{"formula": "CdSbO2F", "sg": "P21/m", "xc": "DFT-LDA", "remark": "doubtful: it includes the strain energy of another functional's geometry", "formation enthalpy [eV per atom]": -1.77}
{"formula": "GaInSeTe", "sg": "P3m1", "xc": "MACE-MPA-0+D3(BJ) (machine-learned potential)", "formation enthalpy [eV per atom]": -0.40}
{"formula": "BaRbP", "sg": "F-43m", "xc": "PET-OMAD-S (machine-learned potential)", "formation enthalpy [eV per atom]": -0.61}
{"formula": "WSi", "sg": "P213", "xc": "OFR2", "remark": "doubtful: it includes the strain energy of another functional's geometry", "formation enthalpy [eV per atom]": -0.16}
{"formula": "AlIn4CuTe8", "sg": "P-42m", "xc": "HSE06 hybrid DFT", "formation enthalpy [eV per atom]": -0.46}
{"formula": "In4BSb5", "sg": "R3m", "xc": "AM05", "remark": "doubtful: it includes the strain energy of another functional's geometry", "formation enthalpy [eV per atom]": 0.18}
{"formula": "ZrAlCN", "sg": "R3m", "xc": "r2SCAN+rVV10", "formation enthalpy [eV per atom]": -0.97}
{"formula": "Ir2NiMn3Hf6", "sg": "Immm", "xc": "DFT (PBEsol)", "formation enthalpy [eV per atom]": -0.50}